Calculated properties

Compound	Case	Functional	Remark	Equivalent sphere diameter above which it is more stable than the rutile (P42/mnm) phase (at that phase's density) [nm]
Wulff-shaped particle of α-PbO2-type (Pbcn) TiO2	Δμ_H2O = -1.5 eV relative to a free H2O molecule at 0 K, bulk and surface energies only	one-shot HSE06 on r2SCAN+rVV10 orbitals and geometries	the same calculation in r2SCAN+rVV10 missed its lab check; probably wrong, as the bulk phases come out in the wrong order	67